Simulation summary

ZrSiO4 (I41/amd, no. 141), Al interstitial migration, path: the lowest for long-range travel along one line, charge +3 by DFT (r2SCAN) (remark: not checked against measurements) → lowest principal component of the activation elastic dipole tensor, transition state minus the orientation average of the ground state (positive if the crystal expands) 1.3 eV, second-largest eigenvalue of the migration dipole tensor P_sad − ⟨Pgs⟩, ground state averaged over its orientations, positive sign for dilation 4.1 eV, largest principal value of the saddle-point elastic dipole tensor relative to the orientationally averaged ground-state dipole tensor (positive for lattice expansion) 4.5 eV
amorphous Ga2O3, O atom (bonded to 3 Ga; 3.68 Å from the defect) at interstitial H (charge -1; as H on metal; nearest metals Ga at 1.5 Å, Ga at 2.6 Å, Ga at 3.4 Å, Ga at 3.4 Å and Ga at 3.5 Å) by LAK on r²SCAN geometries (remark: such values missed their lab check; a learned potential made the glass; usually not the lowest form at this charge) → ¹⁷O quadrupole coupling C_Q (eQV_zz/h) 4.90 MHz
amorphous In-Ga-Zn oxide (In:Ga:Zn = 10:1:1), In atom (bonded to 5 O; 3.43 Å from the defect) at an O vacancy holding two H (charge +2; as one H on metal and a hydroxyl; the missing O was bonded to 2 In and 1 Ga; nearest metals Ga at 1.8 Å, In at 2.0 Å, In at 2.3 Å, In at 3.2 Å and In at 3.5 Å) by DFT (r2SCAN) (remark: such values missed their lab check, which had only other elements; a learned potential made the glass) → ¹¹⁵In NQCC (C_Q) -141 MHz, asymmetry parameter η of the electric field gradient tensor 0.66
the reaction Ni(Me-amd)2* → Ni(Me-amd)* + Me-amd* on Al/Ni-terminated NiAl(110) precovered with 5.5 C2H5 per nm², 1.64 nm² cell, Me-amd: N,N'-dimethylacetamidinate by rev-vdW-DF2 (remark: this method missed its lab check on clean surfaces' barriers; the barrier may be far too high, as the path may not begin at the reactant's lowest pose; counts from the reactant's rearranged layer; the top may be too high, as its layer is in a higher form than the reactant's; the search may have missed a lower arrangement of the layer; the barrier may be far too high, as the top wasn't joined to the reactant; getting through the layer probably has a higher barrier; no saddle, as the path falls straight to the products) → energy of the highest point on the proposed path relative to the gas-phase reactant 0.22 eV